Ti2O3 in C2/c by r2SCAN+U+rVV10 (remark: the magnetic order is undecided) => magnetic moment 0.00 μ_B/atom
alpha-KrF2 in I4/mmm by r2SCAN+rVV10 => magnetic moment 0.00 μ_B/atom
Ca3Zn2S5 in Pmn2_1 by DFT (r2SCAN) => magnetic moment 0.00 μ_B/atom
BaTi2Se5 in P-3m1 by DFT (r2SCAN) => magnetic moment 0.00 μ_B/atom
InVO4 in Cmcm by DFT (r2SCAN) => magnetic moment 0.00 μ_B/atom
Zn2PdIrS5 in Pm by r2SCAN+rVV10 => magnetic moment 0.00 μ_B/atom
Fe7Sn in Im-3m by DFT (r2SCAN) => magnetic moment 2.28 μ_B/atom
NaFe4N4 in I4/m by DFT (r2SCAN) => magnetic moment 0.00 μ_B/atom